Calculated properties

formula & space group & system & theory & greatest distance moved by any host atom [angstrom] \\
\hline
hafnium aluminum germanide Hf₄AlGe₇ & C2 & neutral antisite Ge on the Al sublattice, 48-site supercell & r2SCAN meta-GGA & 0.077 \\